Computed values

[r2SCAN+U] Cu₇Ba₅K₇O₁₂ in C2/m: incompressibility = 48 GPa
[r²SCAN] LiBeSc2Ti4N7 in R3m: incompressibility = 247 GPa
[r²SCAN] Zr₃B₄S in R3̄m: incompressibility = 205 GPa
[r2SCAN+D4] ZrAt₂ in P6₃/mmc: incompressibility = 25 GPa
[r²SCAN] NbTiCrO₆ in P3: incompressibility = 193 GPa
[r2SCAN+U] MnTl₃O₄ in P6₃: incompressibility = 11 GPa
[r²SCAN] Ca2Ir3In in R-3m: incompressibility = 137 GPa
[r²SCAN] NbZnMgLaN₄ in P1: incompressibility = 108 GPa
[r²SCAN] BiLuO₃ in R3c: incompressibility = 59 GPa
[r2SCAN+D4] NbMoSi4P8 in Pm: incompressibility = 53 GPa
[r²SCAN] TaBa₂O₄ in I4/mmm: incompressibility = 124 GPa
[GGA-PBEsol] In₃Li₂Ge₃ in I4̄m2: incompressibility = 47 GPa
[r²SCAN] K3Ba2P in R-3m: incompressibility = 6 GPa
[r²SCAN] ZnHgRbF₆ in P4₂/mmc: incompressibility = 75 GPa
[r²SCAN] CuP₂ (copper diphosphide) in P2₁/c: incompressibility = 99 GPa
[r²SCAN] Pr2MgNiO6 in P21/m: incompressibility = 147 GPa
[r2SCAN+rVV10] Mg₃K₂Te₄ in Cm: incompressibility = 18 GPa
[r2SCAN+rVV10] Li5Ir4F in P63/mmc: incompressibility = 152 GPa
[r²SCAN] Cu3Ge2Si3P6 in I-43m: incompressibility = 86 GPa
[r²SCAN] GaCu₃ in Fm3̄m: incompressibility = 150 GPa
[r²SCAN] KTaO₃ (potassium tantalate) in Fd3̄m: incompressibility = 137 GPa; vs experiment: KTaO3 (Pm-3m): bulk modulus = 230 GPa
[r²SCAN] ReVFeSr₃O₉ in P3m1: incompressibility = 176 GPa
[r²SCAN] NbTaCaO₄ in Pma2: incompressibility = 171 GPa
[r²SCAN] BaLa4Si3O13 in P21/m: incompressibility = 111 GPa